| formula | space group | functional | remark | formation energy [eV/atom] |
|---|---|---|---|---|
| MgAgSn | P63/mmc | HSE06 | doubtful: it relaxed to a cell whose proportions differ from the given one's by over 8% | -0.1 |
| Pb$_{4}$CdS$_{3}$Se$_{2}$ | R3m, #160 | MACE-MPA-0 (machine-learned potential) | - | -0.5 |
| Ni$_{2}$CuGa$_{3}$ | P-3m1, #164 | PBEsol | - | -0.3 |
| Ti$_{3}$PtB$_{4}$ | Pmmm, #47 | RPA@r²SCAN | - | -1.0 |
| Sr2MnSO6 | Fm-3m | r²SCAN+rVV10 | not the ground state; doubtful: it includes the strain energy of another functional's geometry | -2.2 |
| CdHg$_{3}$ZnTe$_{5}$ | R3m, #160 | optB88-vdW | - | -0.2 |
| Sr$_{4}$Ga$_{6}$O$_{12}$Te | I-43m, #217 | PBEsol | - | -2.2 |
| SrZn$_{2}$Ag$_{3}$ | P6/mmm, #191 | PBEsol | - | -0.2 |
| Ba$_{2}$ZrGeO$_{6}$ | Fm-3m, #225 | mBEEF | - | -3.0 |
| LaCuO$_{2}$ | Pmma, #51 | HSE06 | - | -2.1 |
| Ag2Si | P4/nmm | r2SCAN | - | 0.3 |
| LaTa$_{2}$Ge$_{2}$ | I4/mmm, #139 | SCAN | doubtful: it includes the strain energy of another functional's geometry | -0.6 |
| FeGa | Pm-3m | PBEsol | - | -0.1 |
| KRhSe$_{2}$ | P-3m1, #164 | r2SCAN | - | -0.9 |
| V$_{4}$IrAu | P4/mmm, #123 | WC | doubtful: it includes the strain energy of another functional's geometry | -0.1 |
| B19′ TiPd | - | optB86b-vdW | doubtful: it includes the strain energy of another functional's geometry | -0.6 |